Crystal  Space group  Method  Remark  Surface energy γ [J/m2]
(001) KLa5LiMoO18Tc4 surface  P1  r²SCAN  may be polar  1.21